At the r2SCAN level, Fe$_2$MnSe$_4$ (I-42m) shows a mass per unit volume of 4.73 g cm⁻³ and an E$_{coh}$ of 3.73 eV atom⁻¹.

At the r2SCAN level, Eu2Rh3IrAs4 (P-4m2) shows a mass per unit volume of 9.53 g cm⁻³, an E$_{coh}$ of 4.80 eV atom⁻¹ and a DOS(E$_F$) of 0.482 per eV per atom.

According to r2SCAN+rVV10, BiBr$_3$Cl$_3$K$_3$ (Pc) has a mass per unit volume of 3.39 g cm⁻³, a ΔE vs. competing phases of 21 meV atom⁻¹ and an E$_{coh}$ of 3.09 eV atom⁻¹.

At the PBE level, K2LiGaAs2 (Ibam) shows a mass per unit volume of 3.27 g cm⁻³ and an E$_{coh}$ of 2.56 eV atom⁻¹.

At the r2SCAN level, Pd3Pb2Te2 (R-3m) shows a mass per unit volume of 9.92 g cm⁻³, a ΔE vs. competing phases of 31 meV atom⁻¹, an E$_{coh}$ of 3.59 eV atom⁻¹ and a DOS(E$_F$) of 0.53 per eV per atom. When Pd3Pb2Te2 (pašavaite, Pmmn) is measured, the density is 10.18 g/cm³ (calculated from X-ray cell).

At the r2SCAN level, Ge$_2$LuRu$_3$ (P6/mmm) shows a mass per unit volume of 10.40 g cm⁻³, a ΔE vs. competing phases of 138 meV atom⁻¹, an E$_{coh}$ of 5.55 eV atom⁻¹ and a DOS(E$_F$) of 0.66 per eV per atom.

At the r2SCAN+rVV10 level, BeMgTe$_2$ (Pmc2$_1$) shows a mass per unit volume of 4.34 g cm⁻³ and an E$_{coh}$ of 3.37 eV atom⁻¹.

According to r2SCAN, VB4N4 (P63/mmc) has a mass per unit volume of 4.18 g cm⁻³, a ΔE vs. competing phases of 518 meV atom⁻¹, an E$_{coh}$ of 6.21 eV atom⁻¹ and a DOS(E$_F$) of 0.18 per eV per atom.